Formula & Space group & System & Functional & Result \\
\hline
scandium hafnium tantalum oxide ScHfTaO6 & P-31c, no. 163 & - & HSE06 & calculated E_gap 5.09 eV \\
C5H5Cl3Ti & P2_1/m, no. 11 & under an applied pressure of 1.5 GPa & r2SCAN+D3(BJ) & direction-averaged hole mass m_h (harmonic mean) 3.940 m₀ \\
C18H4Cl4N4S4 & P-1, no. 2 & under an applied pressure of 2 GPa & HSE06+D3 & calculated E_gap 1.83 eV \\
In4Al3As4P3 & R3m & at 3 GPa & r2SCAN & calculated E_gap 1.10 eV \\
CdRhF6 & R-3 & - & PBEsol & cell volume per atom 13.9 Å^3/atom \\
Ti2CoSi2 & P4/mbm & - & HSE06 & calculated E_gap 0.00 eV \\
MoFe4Au & F-43m & +2% biaxial strain in the (001) plane, other dimensions held & PBEsol+DMFT & maximum dynamically screened moment of a d shell in the paramagnetic state 1.262 μ_B; maximum instantaneous local moment of a d shell 2.135 μ_B; effective mass enhancement 2.954 \\
BaZrPbO5 & C2/c & - & vdW-DF-C09 & calculated E_gap 1.32 eV \\
SrCa4Ag5 & P4/mmm & +0.5% biaxial strain in the (001) plane & r2SCAN & cell volume per atom 26.1 Å^3/atom \\
Fr5BrClI3 & P1, no. 1 & 37% unlike-species pairs, Cm ordering & r2SCAN & cell volume per atom 56.3 Å^3/atom \\
Li3MgPd4Zn4 & Cm & - & SevenNet-l3i5 (machine-learned potential) & cell volume per atom 14.6 Å^3/atom \\
lead tin oxide PbSnO3 & R-3, no. 148 & under an applied pressure of 10 GPa & PBEsol & direction-averaged hole mass m_h (harmonic mean) 1.332 m₀ \\
VHf2Se3Te3 & P3m1, no. 156 & - & HSE06 & calculated E_gap 0.00 eV \\
AlOCl & - & 2D sheet & HSEsol & conduction band minimum below the vacuum level 1.45 eV \\
HfPdCuIn intermetallic & F-43m, no. 216 & - & PBEsol & frequency of the lowest Γ-point optical mode (negative values denote imaginary frequencies) 116.0 cm⁻¹ \\
Br & Cmce, no. 64 & - & evGW0@PBEsol & calculated E_gap 2.50 eV \\
AgCu2Al5 intermetallic & Cm, no. 8 & - & r2SCAN & cell volume per atom 14.8 Å^3/atom \\
Pt3Pd4 intermetallic & R3, no. 146 & constrained to the Pt3Ni4 lattice & PBEsol+DMFT & maximum dynamically screened moment of a d shell in the paramagnetic state 0.068 μ_B; maximum instantaneous local moment of a d shell 0.760 μ_B; effective mass enhancement 1.056 \\
niobium molybdenum oxide Nb2MoO6 & P-31m, no. 162 & - & LDA & electronic density of states near the Fermi level (within about 0.2 eV) 0.703 states/eV per atom \\
FeCoPd4Cu10 intermetallic & C2/m, no. 12 & - & r2SCAN & calculated E_gap 0.00 eV \\
Ni3Sn-type InNi3 & - & under an applied pressure of 4 GPa & r2SCAN & electronic density of states near the Fermi level (within about 0.2 eV) 0.834 states/eV per atom; spin polarization P close to the Fermi level -61.82 %; largest local magnetic moment (spin contribution) 0.317 μ_B \\
HfCrIr2 intermetallic & P2/m, no. 10 & - & PET-OMat-S (machine-learned potential) & formation energy -0.48 eV/atom \\
iron nickel antimonide FeNi6Sb & P4/mmm, no. 123 & - & PBEsol & calculated E_gap 0.00 eV \\
C6H18SSi2 & C2/c, no. 15 & - & HSE06+D3 & average electron effective mass 0.55 m₀ \\